{"formula": "gas-phase dissociation ZnCpMe → ZnMe + Cp", "xc": "CCSD(T)//ωB97X-D3(BJ)", "remark": "not checked against measurements", "BDE at 0 K [eV]": 3.39}
{"formula": "initial complex of TaH(CH3)3Cl with AlH3 on the gas-phase ligand-exchange pathway to TaH2(CH3)3 + AlH2Cl", "case": "singlet state", "xc": "PBE0-D3(BJ)//ωB97X-D3(BJ)", "remark": "not checked against measurements", "ΔH(298 K) relative to separated reactants [kJ mol⁻¹]": -136.8}
{"formula": "inward diffusion of F at the Si-terminated tetragonal WSi2(112) surface", "case": "the most weakly bound atom of an adsorbed layer of 4.8 F atoms/nm² (4 per cell), with the others left on the surface, from its most stable site on the surface to that up to 2.15 Å deep", "xc": "rev-vdW-DF2", "remark": "not checked against measurements; the saddle leads to a state with another adatom moved", "zero-point-exclusive overall barrier height [eV]": 4.93, "ZPE correction to E_a [eV]": -0.01, "frequency prefactor evaluated at 300 °C [s⁻¹]": 9.7e+11}
{"formula": "pristine β-Si3N4(10-10)", "case": "Si atom (in Cl2Si; bonded to 2 Cl, and to 2 N of the surface) of reacted SiCl4 (split into Cl2Si (on N) and 2 × Cl (on Si)), adsorbed at an areal density of 0.76/nm²", "xc": "r²SCAN on r²SCAN+rVV10 geometries", "remark": "other products may be lower", "ground-state Bader charge of Si [e]": 2.98, "QTAIM charge of Si in the presence of the core hole, including the hole's charge [e]": 2.69, "adsorbate's uptake of Bader electrons in response to core ionisation (overstates the charge transfer)": 0.58}
{"formula": "pristine (001) facet of m-HfO2", "case": "surface Hf atom (bonded to 5 O, and to Cl of the adsorbate; 0.9 Å below the adsorbate-free surface's top heavy atom; Hf-O 1.93 to 2.18 Å, Hf-adsorbate Cl 2.79 Å) beside reacted Si2Cl6 (split into Cl4Si2 (on O) and 2 × Cl (on Hf)), adsorbed at an areal density of 0.95/nm²", "xc": "PBEsol ΔSCF on r²SCAN+rVV10 geometries", "remark": "its lab check passed, but had no case like this; the surface is metastable, as it has a lower form; its calibration, in a metal, may not carry over; other products may be lower; less sure for a transition metal in a compound", "Hf 4f7/2 BE (vs. E_vac of the adsorbate-free surface, one-point calibration to experiment) [eV]": 21.93}
{"formula": "polar Pca2₁ Hf0.5Zr0.5O2 with cation-site Gd and anion-site F fractions of 12.5% and 6.25% respectively", "case": "zero external stress, single Hf14Zr14Gd4O60F4 SQS cell, concerted ferroelectric switching by O migration across the cation layers via Pbcm", "xc": "r2SCAN", "remark": "not checked against measurements", "polarisation switching barrier [meV per formula unit]": 145.9, "energy offset of the reversed-polarization state from the starting state, without dopant migration [meV per formula unit]": 1.5, "c-axis spontaneous polarization, half the polarization change on switching [μC/cm²]": 65.1}
{"formula": "wurtzite InN", "sg": "P63mc", "case": "Y on In's site, neutral, 1e20 defects/cm³", "xc": "r²SCAN + T-matrix and Boltzmann transport", "remark": "this method missed its lab check", "mean inverse phonon lifetime at 0.5 THz from defect-induced force-constant changes alone [ns⁻¹]": 0.018, "mean inverse phonon lifetime at 1 THz from defect-induced force-constant changes alone [ns⁻¹]": 0.27, "mean inverse phonon lifetime at 1.5 THz from defect-induced force-constant changes alone [ns⁻¹]": 1.3, "mean inverse phonon lifetime at 2 THz from defect-induced force-constant changes alone [ns⁻¹]": 5.0, "mean inverse phonon lifetime at 3 THz from defect-induced force-constant changes alone [ns⁻¹]": 9.0, "mean inverse phonon lifetime at 4 THz from defect-induced force-constant changes alone [ns⁻¹]": 4.7}
{"formula": "TaB2", "sg": "P6/mmm, hexagonal", "case": "Ta-site Fe", "xc": "PBEsol on r²SCAN geometries", "local magnetic moment on Fe [μ_B]": 0}
{"formula": "single Ni adatom at a square-microfacet (A-type) step on the Re(0001) surface", "xc": "PBEsol", "remark": "the same calculation in r2SCAN+rVV10 missed its lab check on metal adatoms", "atomic adsorption energy at the ascending step edge, relative to the free atom (negative if bound) [eV]": -6.023}
{"formula": "C", "sg": "Fd-3m", "case": "Al on C's site next to Ge on C's site, in its lowest form at each charge", "xc": "HSE06", "remark": "the pair may not be bound", "(1+/0) level relative to the valence band maximum [eV]": 2.58, "pressure derivative of the (+1/0) level position above the valence-band maximum [meV/GPa]": 12, "pressure coefficient of E_C − ε(+1/0) [meV/GPa]": -6}
{"formula": "cubic Y2O3", "sg": "Ia-3", "case": "Bi on Y's site, charge +1, spin 1/2, on the Y site with 6 O at a mean 2.28 Å, about S6 symmetry, nucleus: Y with 6 O at 2.24 to 2.33 Å, 4.03 Å from the atom with the most spin, mean of 6 alike", "xc": "DD-PBE0 on HSE06 geometries", "remark": "this charge is never the stable one; the isotropic part lacks core polarization", "A_iso(⁸⁹Y) [MHz]": -1.15, "anisotropic ⁸⁹Y hyperfine parameter b (A∥ = a + 2b) [MHz]": -0.33}
{"formula": "Ti5Si3", "sg": "P63/mcm, hexagonal", "case": "Zr diffusion by exchange with a vacancy, Ti-substitutional, in a pair with V_Ti, rich limits at Δμ_i = 0 or zero vacancy formation energy, whichever is reached first, without other compounds", "xc": "r2SCAN", "remark": "this method missed its lab check; a structure wasn't relaxed in its final electronic state; diffusion in real samples may be far faster", "E_a for diffusion, equilibrium c_v, Ti-rich [eV]": 5.78, "E_a for diffusion, equilibrium c_v, Si-rich [eV]": 4.48}
{"formula": "the reaction AlHCl2* → AlCl2* + H* on Al-terminated Ni2Al3(10-11)", "xc": "rev-vdW-DF2", "remark": "this method puts whole depositions too far uphill", "reaction energy relative to isolated adsorbed species, without coadsorbate interactions [eV]": 0.23}
{"formula": "In-Zn-O in the amorphous phase (In:Zn at. ratio 2:1)", "case": "O atom (bonded to 3 In; 2.76 Å from the defect) at interstitial H (charge -1; as H on metal; nearest metals Zn at 1.7 Å, In at 2.1 Å, In at 3.0 Å, Zn at 3.3 Å and In at 3.9 Å)", "xc": "r2SCAN", "remark": "not checked against measurements; a learned potential made the glass; usually not the lowest form at this charge; without the cell's charged background, about 0.2 eV higher per unit of positive charge; with the core hole its sign may differ", "initial-state O 1s core-level binding energy shift relative to the O average in the defect-free film [eV]": -0.46, "initial-state O 1s core-level shift (CLS) from the same atom's binding energy in the pristine structure [eV]": -0.26}
{"formula": "bare Ru(0001) surface", "case": "one impact of a neutral 25 eV Ar atom, 0° off-normal, 0 K slab, initial line of flight 0.77 Å from Ru in the top layer and 1.30 Å from Ru at z = 2.0 Å, depth z positive into the slab from the outermost host atom", "xc": "r²SCAN molecular dynamics", "remark": "one trajectory, not a mean", "projectile nearest-neighbour distance after 37.7 fs [angstrom]": 2.02, "projectile nearest-neighbour distance after 48.3 fs [angstrom]": 2.04, "projectile nearest-neighbour distance after 67 fs [angstrom]": 2.95, "projectile nearest-neighbour distance after 75.8 fs [angstrom]": 3.29, "projectile nearest-neighbour distance after 84.5 fs [angstrom]": 3.62, "projectile nearest-neighbour distance after 102 fs [angstrom]": 4.49}
{"formula": "(101) surface of α-cristobalite SiO2 with 4.9 Q³ silanols/nm²", "case": "band of the bend of OH bonded to Si (the highest in wavenumber of 3 such; one mode per cell) at the reacting site before the step Zr-O-H* + HfCl4 → Zr-O-HfCl3* + HCl (earlier: ZrCl4 binds at O-H and loses Cl as HCl, then H2O replaces the grafted group's Cl with OH, releasing HCl (three times)), cell area 1.6 nm²", "xc": "PBEsol", "remark": "not checked against measurements; rough, from few k-points", "integrated IR absorption intensity per cell, summed over both in-plane polarisations [km/mol]": 44}
{"formula": "antiferrodistortive TiSrO3", "case": "Ti-site Os, 0 charge state, S = 1, near-C1 symmetry", "xc": "r²SCAN on HSE06 geometries", "remark": "some of the distortion may be the host's own", "total spin-up minus spin-down population of the O atoms [electrons]": 0.64, "total spin-up minus spin-down population of the Os atoms [electrons]": 1.29, "total spin-up minus spin-down population of the Sr atoms [electrons]": 0.01, "total spin-up minus spin-down population of the Ti atoms [electrons]": 0.06}
{"formula": "Sn4Ca5O13", "sg": "Cmc21, orthorhombic", "xc": "LDA", "remark": "not checked against measurements", "total (electronic + ionic) dielectric constant (at 0 K)": 15.2}
{"formula": "molybdenum at the coincidence-lattice interface of copper (111) with the titanium-terminated (111) face of TiN", "case": "ground-state solute site, one solute per 0.66 nm² of interface, lattice-matched at 4:3 surface cells with a 30° twist, TiN strained by -2.4% and -2.4%", "xc": "r2SCAN", "remark": "an idealized interface, with no sites tried inside the TiN", "shortest Mo-Ti distance from the solute [angstrom]": 2.42, "shortest Mo-Cu distance from the solute [angstrom]": 2.51, "Bader partial charge of the Mo impurity atom [e]": 0.03, "Hirshfeld magnetic moment of the Mo solute [μ_B]": 0.00, "Voronoi cell volume of the Mo solute [Å³]": 13.1}
{"formula": "beta-SiC", "case": "defect pair of Si-site B and C on the Si site, 3C polytype, charge state 0, point group Cs", "xc": "HSE06 at r²SCAN's lattice", "d_min(C–C) at the defect [angstrom]": 1.576, "mean B–C distance (defect B to 3 C neighbours) [angstrom]": 1.645}
{"formula": "O adsorbed on clean InP(110), coverage 24.5 nm⁻²", "case": "reaction 1/2 O2(g) → O(surface), 1.47 nm² surface cell", "xc": "rev-vdW-DF2//r²SCAN+rVV10", "remark": "r2SCAN+rVV10 missed its lab check on metals; a rebuilt layer, which a real surface needn't reach", "integral reaction energy at this coverage, averaged from zero coverage [eV]": -2.90, "average ΔE of reaction over the coverage range from 16.3 per nm² to the present coverage [eV]": -2.83}
{"formula": "fcc Cu Σ5(210)[001] STGB (Mo on a host site at the boundary)", "case": "0.14 nm² of boundary per Mo atom, tensile test along the boundary normal at T = 0 K, in-plane lattice constants held fixed, 30-site bicrystal, shortest in-plane dimension 3.6 Å, boundary separation 12 Å, zero strain at the length of the solute-free bicrystal", "xc": "r2SCAN", "distance between the Cu-Mo neighbours that the load stretches most (at 0% strain) [Å]": 2.73, "largest void radius r_void to the nearest atomic center at ε = 0% [angstrom]": 2.0}
{"formula": "A-La2O3", "case": "defect pair of La-site Al and O-site F, charge +1, on the O site with 6 La at 2.73 Å, atom: Al with 4 O at 1.80 to 1.81 Å, part of the defect", "xc": "HSE06 ΔSCF on r²SCAN geometries", "remark": "such values missed their lab check, which had only other elements", "Al 2p BE shift referenced to the aluminum-on-lanthanum defect with charge 0 [eV]": 0.09}
{"formula": "diamond cubic Si", "case": "defect pair of a Bi substitutional and the N interstitial, μ_tot(q = +1) = 1 μB, μ_tot(q = 0) = 0 μB", "xc": "HISS", "remark": "from an extrapolated curve; such barriers missed their lab check, and real ones can be far lower", "classical barrier to electron trapping by the defect in charge state +1, from configuration-coordinate curves [eV]": 0.10, "classical activation energy for hole capture at charge 0, from the CC diagram [eV]": 0.03}
{"formula": "silicon–chlorine bond cleavage by HF in aqueous media on a halogen-etched silicon surface modeled as a Si(SiH3)3–Cl cluster", "case": "2 extra explicit H2O, [etchant] = 1 M, associative pathway", "xc": "ωB97M-V/SMD//B3LYP-D4", "remark": "this method missed its lab check; the change with temperature is unreliable", "Gibbs free energy of activation ΔG‡ at 80 °C for the greatest climb from the reactants or any previously reached minimum [kJ mol⁻¹]": 68.3, "log10 of the per-bond transition state theory rate in s⁻¹ at 80 °C in 1 M etchant": 2.8}
{"formula": "CH3OH adsorbed on Rh(111) precovered with 1.3 hfac per nm²", "case": "1.57 nm² cell, hfac: hexafluoroacetylacetonate", "xc": "rev-vdW-DF2", "remark": "this method missed its lab check on clean surfaces; the clean surface's cell may differ in width", "adsorption energy difference from the bare surface (positive if weaker) [eV]": -0.50}
{"formula": "otherwise clean A-face GaAs(111) in the 2×2 reconstruction", "case": "reaction H2(g) + Cl* → H* + HCl(g) (exchange with a surface group; the molecule's H atom bonds to the surface group's Cl atom, and the rest of the molecule stays on the surface) at a surface Ga atom, with an H-terminated As neighbour, 1.66 nm² supercell", "xc": "rev-vdW-DF2//r²SCAN+rVV10", "remark": "not checked against measurements", "adsorption energy before reaction, E(adsorbed) − E(separated) [eV]": -0.07, "reaction energy with both reactants and products at infinite separation [eV]": 1.18, "pre-desorption reaction energy, from separated reactants to adsorbed products [eV]": 0.84, "E_des of the gaseous product [eV]": 0.33}
{"formula": "the aqueous cleavage of the Si-Ge bond of SiF3-Ge(GeH3)3 (a cluster model of SiGe) by OH⁻", "case": "3 further explicit waters, etchant at 1 mol/L, associative path", "xc": "ωB97M-V/SMD//B3LYP-D4", "remark": "this method missed its lab check", "electronic energy of the first intermediate (adduct) relative to the separated reactants [kJ mol⁻¹]": -149.2, "ΔE(TS2, Si–Ge cleavage) relative to separated reactants [kJ mol⁻¹]": -115.6, "INT2 electronic energy relative to infinitely separated reactants (bond broken, new substituent on the central atom) [kJ mol⁻¹]": -124.3, "electronic energy of TS3 (Si–O bond formation) relative to separated reactants [kJ mol⁻¹]": -117.7, "E_rel(Int3) vs. separated reactants, bond broken, new group on the centre [kJ mol⁻¹]": -140.2, "E_el(TS4, H transfer) − E_el(separated reactants) [kJ mol⁻¹]": -129.4}
{"formula": "an adatom of Mn on free-standing monolayer 2H-WSe2", "xc": "HSE06", "remark": "a hybrid suits the metal reservoir poorly; not checked against measurements", "formation energy of the neutral defect relative to α-Mn [eV]": 2.15}
{"formula": "WC", "sg": "P-6m2, hexagonal", "case": "Zn diffusion by exchange with a vacancy, W-substitutional, in a pair with V_W, rich limits at Δμ_i = 0 or zero vacancy formation energy, whichever is reached first, without other compounds", "xc": "PBEsol on r²SCAN geometries", "remark": "the same calculation in r2SCAN missed its lab check; diffusion in real samples may be far faster", "E_a for diffusion, equilibrium c_v, W-rich [eV]": 9.47, "E_a for diffusion, equilibrium c_v, C-rich [eV]": 8.98}
{"formula": "baddeleyite (ZrO2)", "case": "defect pair of O-site F and Zr-site Y, charge -1, spin 1/2, on the O site with 3 Zr at a mean 2.09 Å, about C1 symmetry, nucleus: Zr with 7 O at 2.08 to 2.26 Å, 3.24 Å from the atom with the most spin", "xc": "PBEsol on HSE06 geometries", "net unpaired spin inside the atomic Voronoi polyhedron [electrons]": 0.144}
{"formula": "Y-W co-doped m-ZrO2 (P21/c), 12.5 cat% Y and 6.25 cat% W", "case": "zero pressure, one Zr26Y4W2O64 SQS", "xc": "PBEsol", "remark": "not checked against measurements", "total energy relative to the ferroelectric orthorhombic phase (Pca21) [meV per formula unit]": -46.2}